MnIr5 in P2/m, (001) surface, ending in 2 Ir over MnIr; r2SCAN; surface energy 2.13 J/m²
Rb4Mg3H10 (010) surface in Cmce, terminated by RbH over Mg, from the bulk band edges; r2SCAN; ionization energy 3.72 eV
NbMnSi (0001) surface in P-62m, terminated by Nb3Si over Mn3Si2 and, on the other side, terminated by Mn3Si2 over Nb3Si; r2SCAN; mean surface energy 2.59 J/m²; mean tensile surface stress averaged over directions 1.7 N/m
Zr3GeN (130) surface in Cmcm, terminated by Ge over Zr; r2SCAN; work function 3.77 eV
HgCd2Te2Se in Cmc21, indium replacing cadmium; DD-RSH-CAM; transition level above valence band (+1/0) 1.35 eV; transition level below conduction band (+1/0) 0.00 eV
TiGa2 (001) surface in I41/amd, terminated by Ga over Ti; r2SCAN; outer atoms move out from slab middle (Ga) 0.05 Å
ThNI in P4/nmm, interstitial N; r2SCAN+rVV10 with HSE06 band edges; zero phonon line (electron capture at charge 0) 2.37 eV; relaxation energy (electron capture at charge 0) 0.77 eV; mean phonon energy (electron capture at charge 0) 57 meV; lower bound on the Huang Rhys factor (electron capture at charge 0) 13.4; classical barrier to nonradiative capture (electron capture at charge 0) 0.83 eV; emission peak if radiative (electron capture at charge 0) 1.60 eV
high-temperature tetragonal La2CuO4; r2SCAN; nearest neighbours (Cu–O) 1.89 Å; nearest neighbours (La–O) 2.33 Å
Ca3Ga2P4 in C2/c, carbon replacing phosphorus, site 8f at 0.15 0.09 0.94, in the growth that favours it most; r2SCAN with HSE06 band edges; formation energy with Fermi level at valence band top (charge +1) 3.52 eV; formation energy with Fermi level at valence band top (charge 0) 2.79 eV; formation energy with Fermi level at valence band top (charge -1) 2.81 eV
BaY2ZnO5 (001) surface in Pnma, terminated by BaO over Y, from the bulk band edges; HSE06; electron affinity -0.16 eV
Ta4Co5As5 in I-4, sulfur replacing arsenic, site 2c at 0 0.5 0.25, in the growth that favours it most; r2SCAN with HSE06 band edges; formation energy with Fermi level at valence band top (charge +1) 0.01 eV; formation energy with Fermi level at valence band top (charge 0) 1.85 eV
ThCr2Si2-type HoIr2Si2 (001) surface, terminated by a half layer of Ho over Si; r2SCAN; surface energy 1.77 J/m²
alpha-Al2O3 in R-3c, Al vacancy; HSE06 (remark: v_Al can rearrange into a lower defect); transition level above valence band (0/-1) 1.52 eV; transition level below conduction band (0/-1) 6.59 eV; transition level above valence band (-1/-2) 1.65 eV; transition level below conduction band (-1/-2) 6.46 eV; transition level above valence band (-2/-3) 1.89 eV; transition level below conduction band (-2/-3) 6.21 eV
W7MoSe16 in P-6m2, selenium on the tungsten site, site 3k at 0.83 0.17 0.5; HSE06; transition level above valence band (+1/0) 0.06 eV; transition level below conduction band (+1/0) 1.42 eV; transition level above valence band (0/-1) 0.85 eV; transition level below conduction band (0/-1) 0.63 eV
MgTa2O6 in P42/mnm, self-trapped electron; r2SCAN; trapping energy 0.30 eV; level below conduction band 1.51 eV; distortion energy 1.21 eV
W10O29 (001) surface in P2/m, terminated by WO over O; r2SCAN; work function 4.56 eV
ScMnGe in P-62m, (10-10) surface, ending in Ge over Sc and, on the other side, ending in Mn over ScMnGe, Mn, Ge and Sc; r2SCAN; mean surface energy 1.65 J/m²; mean tensile surface stress averaged over directions 0.7 N/m
BaIrP in P213, (110) surface, ending in Ba over BaIrP; r2SCAN; surface energy 0.96 J/m²
low quartz (SiO2), pair made of boron replacing silicon and gallium replacing silicon; PBE0 (remark: the host may rearrange around B_Si–Ga_Si(0)); transition level above valence band (0/-1) 2.36 eV
CaGeSiO5 (110) surface in C2/c, terminated by O over Ca; r2SCAN; surface energy 1.17 J/m²
β-Ba2TiO4, native oxygen interstitial; r2SCAN with HSE06 band edges (remark: further charges may be stable); unpaired electrons (charge +2) 0.00; unpaired electrons (charge +1) 1; unpaired electrons (charge 0) 0.00; unpaired electrons (charge -2) 0.00
ScZrTe4 in P2/m; r2SCAN+rVV10; exfoliation energy 23.0 meV/Å²; exfoliation energy 106 meV/atom; layer states at Fermi level 0.30 per eV per atom; layer work function 5.80 eV; layer thickness between outermost nuclei 3.63 Å
YAl2Ge2 in P-3m1, (10-12) surface, ending in Ge over Al; r2SCAN; outer atoms move out from slab middle (Ge) 0.02 Å
KTbS2 in R-3m, potassium on the terbium site; r2SCAN+rVV10 with HSE06 band edges (remark: further charges may be stable; 4f levels left out); transition level above valence band (-1/-2) 0.98 eV; transition level below conduction band (-1/-2) 2.21 eV